Simulation summary

PBEsol ΔSCF on r²SCAN geometries run on HfZrO4 (space group Pc), Cu on Hf's site, polar orthorhombic phase, Hf and Zr in alternate (001) planes, charge -3, atom: Zr with 7 O at 2.06 to 2.28 Å, 3.2 Å from the defect (remark: such values missed their lab check, which had only other elements) finished: Zr 3d core-electron binding energy shift (ΔCEBE) relative to the pristine lattice = -0.73 eV
PBEsol ΔSCF on r²SCAN geometries run on baddeleyite (ZrO2), H_i-N_O, charge +2, on the O site with 3 Zr at 2.05 to 2.16 Å, atom: Zr with 6 O at 2.10 to 2.23 Å and 1 N at 2.30 Å, 2.3 Å from the defect (remark: such values missed their lab check, which had only other elements) finished: Zr 3d core-electron binding energy shift (ΔCEBE) relative to the pristine lattice = 0.28 eV
HSE06 ΔSCF run on orthorhombic Hf0.5Zr0.5O2(100) film on an amorphous SiO2 substrate, Zr atom (bonded to 1 H at 1.99 Å and 7 O at 2.07 to 2.44 Å; bonded to the added H; 3.6 Å into the orthorhombic Hf0.5Zr0.5O2 from the interface) at interstitial H (charge -1; 3.4 Å into the orthorhombic Hf0.5Zr0.5O2 from the interface) in a stack (remark: atoms' shifts narrowly missed their lab check; one small model of the interface; the alloy is an ordered stand-in) finished: ΔE_B(Zr 3d) relative to the same atom in the defect-free system = -0.64 eV
HSE06 ΔSCF on r²SCAN geometries run on ZrSiO4 (space group I41/amd), interstitial H next to interstitial H, charge 0, atom: Zr with 8 O at 2.14 to 2.28 Å and 2 H at 2.22 Å, 2.2 Å from the defect (remark: such values missed their lab check, which had only other elements) finished: Zr 3d core-electron binding energy shift (ΔCEBE) relative to the pristine lattice = 0.14 eV
PBEsol ΔSCF on r²SCAN geometries run on quartz (SiO2) (space group P3_221), Zr_Si-P_Si, charge +1, atom: Zr with 4 O at 1.91 to 2.03 Å, part of the defect (remark: such values missed their lab check, which had only other elements) finished: Zr 3d core-level binding energy shift relative to substitutional Zr on the Si site in charge state 0 = 1.21 eV
HSE06 ΔSCF run on amorphous ZrO2 on an amorphous Al2O3 substrate, Zr atom (bonded to 5 O at 1.99 to 2.32 Å; 2.3 Å from the defect's centre; 2.0 Å into the amorphous ZrO2 from the interface) at an O vacancy (charge +2; 3.1 Å into the amorphous ZrO2 from the interface) in a stack (remark: atoms' shifts narrowly missed their lab check; one small model of the interface; includes a wider rearrangement of the stack) finished: ΔE_B(Zr 3d) relative to the same atom in the defect-free system = 0.79 eV
LAK ΔSCF on r²SCAN geometries run on a-ZrO2 between platinum (111) contacts, Zr atom (bonded to 5 O at 2.04 to 2.15 Å and 2 Pt at 2.83 to 3.41 Å; 2.5 Å into the amorphous ZrO2 from the electrode's outer plane) in a stack (remark: atoms' shifts narrowly missed their lab check; one small model of the interface; the shift's zero is unsure by a few tenths of an eV) finished: Zr 3d binding energy shift relative to the average in amorphous ZrO2 at 3 to 5.5 Å from the metal = -0.51 eV
LAK ΔSCF on r²SCAN geometries run on amorphous ZrO2 between TiN(001) electrodes with 5.2 more O per nm², Zr atom (bonded to 7 O at 1.99 to 2.79 Å; bonded to the added O; 3.6 Å into the amorphous ZrO2 from the electrode's outer plane) at interstitial O (1.7 Å into the amorphous ZrO2 from the electrode's outer plane) in a stack (remark: atoms' shifts narrowly missed their lab check; one small model of the interface; includes a wider rearrangement of the stack; atoms move off their sites; without the defect, a final state screened by an electron from the metal, up to 1 eV under the poorly screened one) finished: ΔE_B(Zr 3d) relative to the same atom in the defect-free system = -0.25 eV